Computed values

RPBE on rescaled rev-vdW-DF2 geometries predicts that a single Ni-for-Ta substitution 0.9 Å deep in the N-terminated ε-TaN(10-11) slab (remark: the same calculation in rev-vdW-DF2 missed its lab check on pure metals; a host atom moved far off its site) has an E_f(Ni_Ta) referenced to solid Ta and FM bulk Ni of 1.82 eV and an energy of segregation from the corresponding site 3.3 Å deep to this site (negative if favorable) of -1.17 eV.

RPBE on rescaled rev-vdW-DF2 geometries gives Nb substituting for one Ti atom 2.2 Å below the (100) surface of TiN (remark: the same calculation in rev-vdW-DF2 missed its lab check on pure metals; run without spin, though it may be magnetic) a substitution energy of Nb for Ti relative to bulk Nb and bulk Ti of 1.41 eV.